- sodium lithium vanadium sulfide NaLiV2S4 (P-3m1): HSE06 a-axis length 3.235 Å, lattice parameter c 13.28 Å, D_calc 3.588 g cm⁻³, mean NN distance 2.432 Å, S–neighbour distance averaged over the 3 closest atoms 2.359 Å
- TiNb5Mo6 intermetallic (Immm), point defect Va_Nb^0 (site 3 of 3), 24-atom cell, from the pure elements: PBEsol formation energy E_f 4.54 eV
- ScPt2In intermetallic, film, in (110) orientation,, about 9 Å thick: r2SCAN (remark: doubtful) E_vac − EF 4.14 eV
- Y6BiP2Te3 (P-1), neutral H interstitial, 36-atom cell: PBEsol electronic density of states near the Fermi level (within about 0.4 eV) 0.307 states/eV per atom
- BaSr2Cu intermetallic (R-3m), (11-20) surface, 10.9 Å film: MS1 electronic density of states near the Fermi level (within about 0.2 eV) 1.313 states/eV per atom
- platinum selenide PtSe (P42/m), (101) surface, 9.6 Å film: PBEsol calculated bandgap 0.26 eV
- silver bismuth fluoride AgBi2F8 (C2/m), (110) surface, 10.5 Å film: LDA E_vac − EF 7.15 eV
- Sr2Zn3 intermetallic (Cmce): PBEsol B0 36 GPa
- orthorhombic CaTiO3 (Pnma), Ta substituting for Ti, 12.5% Ta: r2SCAN (remark: doubtful) total spin moment per cell 0.422 μ_B, maximum spin magnetic moment on a single atom 0.066 μ_B
- Sr2TaO4 (I4/mmm), neutral O vacancy (next to 1 Ta), 35-atom cell: r2SCAN electronic density of states near the Fermi level (within about 0.4 eV) 0.265 states/eV per atom
- Mg6LaSc intermetallic (P4/mmm), point defect Sc_Mg^0 (next to 2 La, 10 Mg and 2 Sc), 32-atom cell: HISS electronic density of states near the Fermi level (within about 0.4 eV) 0.465 states/eV per atom
- zeta-Ti4N3(11-20) surface, 4.5 Å film: HSE06 electronic density of states near the Fermi level (within about 0.2 eV) 0.425 states/eV per atom